First-principles data

Within r²SCAN+rVV10, Sc4Ru2NiGa (#166) is found to have a near-Fermi-level density of states (DOS, window half-width ≈ 0.4 eV) of 0.484 states/eV per atom.
Si substituting for Al (next to 8 Al and 4 Zr) in ZrTi2Al5 (I4/mmm) (1 in 25) was studied in DFT (r2SCAN), where its near-Fermi-level density of states (DOS, window half-width ≈ 0.4 eV) equals 0.480 states/eV per atom.
Within optB86b-vdW, neutral Ti(Mo) in Ti2MoBi (#123) (32 atoms per supercell) is found to have a near-Fermi-level density of states (DOS, window half-width ≈ 0.4 eV) of 0.801 states/eV per atom.
Within HISS, a neutral Ge-on-Sn antisite in La2Cu2GeSn (P-6m2) (24-atom cell) is found to have a near-Fermi-level density of states (DOS, window half-width ≈ 0.4 eV) of 0.224 states/eV per atom.
Within MVS, neutral Ba(Pd) in BaPdP (#187) (24 atoms per supercell) (remark: doubtful) is found to have a near-Fermi-level density of states (DOS, window half-width ≈ 0.4 eV) of 0.332 states/eV per atom.
Within HSE12s, Ni3Pt (P63/mmc) (remark: doubtful: the cell isn't fully relaxed) is found to have a near-Fermi-level density of states (DOS, window half-width ≈ 0.4 eV) of 0.250 states/eV per atom, a DOS spin polarization near EF of -18.60 % and a largest single-site spin moment (m_max) of 1.048 μ_B.
HfTaNb (P4/nmm) was studied in DFT (PBEsol), where its near-Fermi-level density of states (DOS, window half-width ≈ 0.4 eV) equals 1.422 states/eV per atom.
Neutral V(Zr) in C15 ZrCo2 (#227) (24 atoms per supercell) was studied in DFT-LDA, where its near-Fermi-level density of states (DOS, window half-width ≈ 0.4 eV) equals 1.372 states/eV per atom.